DFT results

At the CCSD(T)//ωB97X-D3(BJ) level, the EI fragmentation TeCl(NH2) + e⁻ → [NH2]⁺ + TeCl + 2e⁻ (gas phase) (remark: not checked against measurements) shows an Eth (thermochemical, 0 K) of 13.48 eV.

At the harmonic transition-state theory on rev-vdW-DF2 level, the reaction Al(CH3)3Cl* → Al(CH3)2Cl* + CH3* on Al/Ir-terminated IrAl(110) (remark: this method missed its lab check on barriers) shows a log10(kf/s⁻¹) at 200 °C of 12.0, a log10(kf/s⁻¹) at 300 °C of 12.1, a log10(kf/s⁻¹) at 400 °C of 12.2 and a log10(k_rev/s⁻¹) at 300 °C, per site at unit coverages of 2.4.

At the ωB97M-V//ωB97X-D3(BJ) level, the gas-phase dissociation GeCl2(OMe)⁻ → GeCl2 + OCH3⁻ (remark: not checked against measurements) shows an energy of dissociation at 0 K of 3.69 eV.

According to r²SCAN + spin-orbit coupling, A15 V3Sb in Pm-3n (r2SCAN structure) has a ballistic conductance per unit area across the (001) plane of 0.229 ×10¹⁵ S/m², a ballistic conductance per unit area across the (110) plane of 0.237 ×10¹⁵ S/m² and a ballistic conductance per unit area across the (111) plane of 0.240 ×10¹⁵ S/m².

At the HSE06 on r²SCAN+rVV10 geometries level, antipolar orthorhombic (Pbca) ZrO2 doped with 12.5 cat.% Yb, charge-compensated by oxygen vacancies on 3.12% of the O sites (no applied stress, one SQS realization with cell contents Zr28Yb4O62) (remark: not checked against measurements; 4f levels left out) shows a computed E_gap (counting any defect levels) of 5.3 eV.

At the HSE06 on r²SCAN geometries level, an O atom (bonded to 2 In and 1 Ga; 3.56 Å from the defect) at interstitial H (charge +1; as a hydroxyl; nearest metals Ga at 2.6 Å, In at 2.6 Å, Ga at 2.7 Å, In at 2.8 Å and In at 3.0 Å) in amorphous In-Ga-Zn oxide (In:Ga:Zn = 2:3:1) (remark: such values missed their lab check; a learned potential made the glass) shows a ¹⁷O NMR quadrupolar coupling parameter C_Q of 5.59 MHz.

At the HSE06-D3(BJ)//r²SCAN+rVV10 with a CCSD(T) cluster correction level, the reaction SiH3CH3(g) → SiH3* + CH3* (dissociative adsorption) at the two atoms of one dimer (bare Si and bare Si) on otherwise H-terminated Si(001)-(2×1) (cell cross-section 2.36 nm² parallel to the surface) (remark: not checked against measurements) shows an E_ads of the unreacted molecule (negative = bound) of -0.44 eV and a product energy referenced to the separated reactants of -2.37 eV.

According to r²SCAN ΔSCF on r²SCAN+rVV10 geometries, a surface Si atom (bonded to O and 2 C, and to N of the adsorbate; 1.2 Å below the adsorbate-free surface's top heavy atom) beside reacted Sn(NMe2)4 (split into C4H12N2Sn (with no bond to the surface), C2H6N (on Si) and C3H9N (with CH3 from the slab, with no bond to the surface)) on (101)-oriented α-cristobalite SiO2 with surface concentrations of 2.4 × 10¹⁴ OSi(CH3)3/cm² and 2.4 × 10¹⁴ OH/cm² (θ = 0.61 nm⁻²) (remark: its lab check passed, but had no case like this; one of several forms of this termination; other products may be lower) has an EB(Si 2p3/2) (adsorbate-free surface E_vac = 0, calibrated to one experimental line) of 105.69 eV, an EB(Si 2p3/2) − EB(substrate Si 2p3/2) of -2.16 eV, a Si 2p3/2 initial-state shift vs. the substrate line of -1.69 eV and a final-state term of ΔEB(Si 2p3/2) relative to the substrate peak of -0.47 eV.